At the TASK level, a sheet of Pb2Bi2S5 shows an electron affinity (EA) of 4.6 eV. According to BEEF-vdW, a sheet of GaTeSiAs (two layers, parallel, Te over Si) (remark: doubtful) has an electron affinity (EA) of 4.7 eV.